{"compound": "TiNi3As4", "space_group": "P-3m1", "system": "Hf substituting for Ti, 1 in 4", "method": "PBEsol", "lattice constant a [Å]": 3.569, "lattice constant c [Å]": 10.66, "mean distance from the doped site to its 8 nearest neighbours [Å]": 2.694, "change in volume per atom [%]": 1.086}
{"compound": "Ti2N2O", "space_group": "Cc", "system": "C substituting for N (site 1 of 2), 25% C", "method": "r2SCAN", "lattice constant a [Å]": 8.750, "lattice constant b [Å]": 5.241, "lattice constant c [Å]": 5.683, "mean distance from the doped site to its 4 nearest neighbours [Å]": 2.144, "change in volume per atom [%]": 2.662}
{"compound": "In6Ga2PAs7", "space_group": "Pm", "system": "Zn substituting for Ga (next to 3 As and 1 P), 1 in 4", "method": "r2SCAN", "lattice constant a [Å]": 5.960, "lattice constant b [Å]": 4.204, "lattice constant c [Å]": 16.96, "mean distance from the doped site to its 4 nearest neighbours [Å]": 2.469, "change in volume per atom [%]": -0.243}
{"compound": "ordered Ga0.75Al0.25P0.75As0.25", "space_group": "#38", "system": "lead replacing aluminum, 1 of 4 replaced", "method": "PBE", "lattice constant a [Å]": 3.979, "lattice constant b [Å]": 7.936, "lattice constant c [Å]": 11.23, "mean distance from the doped site to its 4 nearest neighbours [Å]": 2.704, "change in volume per atom [%]": 3.023}
{"compound": "TiSi (titanium monosilicide)", "space_group": "#65", "system": "magnesium replacing titanium, 1 of 16 replaced", "method": "r2SCAN", "lattice constant a [Å]": 3.693, "lattice constant b [Å]": 4.105, "lattice constant c [Å]": 3.819, "mean distance from the doped site to its 12 nearest neighbours [Å]": 2.766, "change in volume per atom [%]": 0.343}
{"compound": "Ga3NAs2", "space_group": "#44", "method": "PBE", "lattice constant a [Å]": 3.786, "lattice constant b [Å]": 11.41, "lattice constant c [Å]": 5.298, "density [g/cm³]": 5.411, "mean distance to the nearest neighbour [Å]": 2.162, "shortest distance between two atoms [Å]": 1.981}
{"compound": "Mg3CdZn4S8", "space_group": "Pm", "system": "Al substituting for Zn (site 3 of 4), 25% Al", "method": "PBE", "lattice constant a [Å]": 6.777, "lattice constant b [Å]": 4.082, "lattice constant c [Å]": 12.89, "mean distance from the doped site to its 4 nearest neighbours [Å]": 2.338, "change in volume per atom [%]": 1.525}
{"compound": "chalcopyrite ZnGeAs2", "space_group": "I-42d", "method": "PBE", "lattice constant a [Å]": 5.751, "lattice constant c [Å]": 11.36, "density [g/cm³]": 5.088, "mean distance to the nearest neighbour [Å]": 2.480, "shortest distance between two atoms [Å]": 2.480, "measured": "a = 5.672, c = 11.153 Å (chalcopyrite, 298 K), density = 5.32 g/cm³ (chalcopyrite)"}
{"compound": "ordered GaSb0.5As0.5", "space_group": "#25", "system": "tellurium replacing arsenic (site 2 of 2), 1 of 6 replaced", "method": "PBE", "lattice constant a [Å]": 4.294, "lattice constant b [Å]": 12.88, "lattice constant c [Å]": 6.029, "mean distance from the doped site to its 4 nearest neighbours [Å]": 2.786, "change in volume per atom [%]": 3.670}
{"compound": "TiWN2", "space_group": "Pmm2", "method": "r2SCAN", "lattice constant a [Å]": 2.790, "lattice constant b [Å]": 2.863, "lattice constant c [Å]": 4.949}
{"compound": "Sr2PbTiO6", "space_group": "#99", "system": "tantalum replacing titanium, 1 of 4 replaced", "method": "PBE", "lattice constant a [Å]": 3.976, "lattice constant c [Å]": 9.693, "mean distance from the doped site to its nearest neighbour [Å]": 1.840, "change in volume per atom [%]": 1.351}
{"compound": "TiMo3C2N2", "space_group": "#164", "system": "germanium replacing carbon, 1 of 8 replaced", "method": "PBEsol", "lattice constant a [Å]": 2.902, "lattice constant c [Å]": 11.37, "mean distance from the doped site to its 6 nearest neighbours [Å]": 2.346, "change in volume per atom [%]": 3.565}